Computed values

formula  symmetry  case  theory  result
trigonal Cd5HgS6  #156  -  PBE0@PBE  calculated minimum direct band gap 2.260 eV
hexagonal MoReTe4  #187  at 6 GPa  rVV10  a-axis lattice constant 3.527 Å; unit-cell parameter c 13.28 Å; ρ 9.197 g/cm^3; nearest-neighbor distance averaged over all atoms 2.721 Å; distance from tellurium to the closest atom in its first coordination shell 2.707 Å; maximum distance from Te to its first-shell neighbors 2.735 Å
Sc2BiAlO6  R3  +6.75% shear strain between [11-20] and [0001]  PBE  nearest-neighbor distance averaged over all atoms 2.011 Å; distance from scandium to the closest atom in its first coordination shell 2.037 Å; maximum distance from Sc to its first-shell neighbors 2.345 Å
trigonal Pb2CGe  #156  -  SevenNet-l3i5 (machine-learned potential)  E_f 1.0 eV atom⁻¹